Simulation summary

r2SCAN+SOC predicts that free carriers (electrons) in SeS2 (space group C2) has a Seebeck coefficient at 600 K (doping 1e+18 per cm³) of -680 μV/K, a Seebeck coefficient at 600 K (doping 1e+19 per cm³) of -483 μV/K, a Seebeck coefficient at 600 K (doping 1e+20 per cm³) of -297 μV/K and a Seebeck coefficient at 600 K (doping 1e+21 per cm³) of -149 μV/K.
r2SCAN+SOC predicts that free carriers (electrons) in barium gold selenide BaAuSe3 (space group P21/m) (remark: The undoped crystal's own electrons and holes change the coefficient by 10 μV/K or more up to 10²¹ per cm³ at 300 K, up to 10²¹ at 600 K and up to 10²¹ at 900 K, and the second set's often at heavier doping and lower temperature too. Those values, of which some even have their sign reversed, hang on the overlap, and on giving electrons and holes the same relaxation time. r2SCAN can close a real gap. HSE06 gives these bands no gap) has a Seebeck coefficient at 600 K (doping 1e+18 per cm³) of 1 μV/K, a Seebeck coefficient at 600 K (doping 1e+19 per cm³) of 1 μV/K, a Seebeck coefficient at 600 K (doping 1e+20 per cm³) of 2 μV/K and a Seebeck coefficient at 600 K (doping 1e+21 per cm³) of 6 μV/K.